First-principles data

compound & case & theory & remark & result \\
\hline
F interstitial in amorphous In-Ga-Zn-O (In:Ga:Zn = 3:2:1) & mean over 3 sites with 2 In around the defect's anion, Fermi level at the conduction band minimum, against ½F2 & HSE06 & a learned potential made the glass; not checked against measurements & energy required to form the defect in charge state -1 -3.11 eV \\
gaseous MoCp(CO)(NO) & name: carbonyl(cyclopentadienyl)(nitrosyl)molybdenum & ωB97M-V//ωB97X-D3(BJ) & - & multiplicity of the electronic ground state 1 \\